Simulation summary

Q: What does r2SCAN+rVV10 give for HgSbF$_{6}$ [P-1]?
A: The net moment is 0.00 μB per atom.

Task: estimate the r²SCAN result for Li$_{2}$TeO$_{4}$ [P4$_{1}$22].
Answer: net moment 0.00 μB per atom

Q: What does r2SCAN+rVV10 give for Ba$_{3}$Sb$_{2}$As$_{2}$ [Fdd2]?
A: The net moment is 0.00 μB per atom.

Task: estimate the LDA result for TaF$_{3}$ [Pm-3m] (remark: the magnetic order is undecided).
Answer: net moment 0.00 μB per atom

Task: estimate the r2SCAN+rVV10 result for GeRuSe [Pmn21].
Answer: net moment 0.00 μB per atom

Task: estimate the r²SCAN result for TaWNi$_{2}$B$_{2}$ [P2$_{1}$/m].
Answer: net moment 0.00 μB per atom

Q: What does r²SCAN give for ScCu$_{2}$Si$_{2}$ [I4/mmm]?
A: The net moment is 0.00 μB per atom.

Q: What does r2SCANh give for SrTeO$_{3}$ [C2/c]?
A: The net moment is 0.00 μB per atom.

Q: What does r2SCAN+U give for La$_{2}$Cu$_{2}$O$_{5}$ [Pnma]?
A: The net moment is 0.00 μB per atom.

Task: estimate the r2SCAN+rVV10 result for KSbSe2 [C2/c].
Answer: net moment 0.00 μB per atom

Task: estimate the r²SCAN result for Ca$_{3}$Cd(O$_{2}$)$_{4}$ [R-3].
Answer: net moment 0.00 μB per atom

Task: estimate the r2SCAN+rVV10 result for (ClF$_{4}$)(BF$_{4}$) [Amm2].
Answer: net moment 0.00 μB per atom

Q: What does r2SCAN+rVV10 give for AgCd$_{2}$InS$_{4}$ [Cm]?
A: The net moment is 0.00 μB per atom.

Task: estimate the r2SCAN+U result for K$_{2}$Ti$_{4}$O$_{9}$ [C2/c].
Answer: net moment 0.00 μB per atom

Q: What does GGA-PBEsol give for ScZrTc$_{2}$ [Fm-3m]?
A: The net moment is 0.00 μB per atom.

Task: estimate the r2SCAN+rVV10 result for NaBiSe$_{2}$ [I4$_{1}$/amd].
Answer: net moment 0.00 μB per atom

Task: estimate the r2SCAN+rVV10 result for Be5Te4Se [I-4].
Answer: net moment 0.00 μB per atom

Task: estimate the HSE result for Li$_{2}$CuVO$_{4}$ [Pmn2$_{1}$].
Answer: net moment 0.00 μB per atom

Q: What does r2SCAN+rVV10 give for Bi$_{4}$As$_{2}$Se$_{3}$ [P-3m1]?
A: The net moment is 0.00 μB per atom.

Task: estimate the r2SCAN+rVV10 result for CsBa$_{3}$ [Fm-3m] (remark: the magnetic order is undecided).
Answer: net moment 0.00 μB per atom

Task: estimate the optB86b-vdW result for PdPb$_{3}$Bi$_{2}$ [P4/nmm].
Answer: net moment 0.00 μB per atom

Task: estimate the r2SCAN+rVV10 result for HgGa2Si6Se2 [R-3m].
Answer: net moment 0.00 μB per atom

Q: What does HSE give for Zn$_{2}$(SeO$_{3}$)F$_{2}$ [Pnma]?
A: The net moment is 0.00 μB per atom.

Task: estimate the HSE result for Ba$_{2}$SrIr$_{2}$O$_{9}$ [Cm] (remark: the magnetic order is undecided).
Answer: net moment 0.00 μB per atom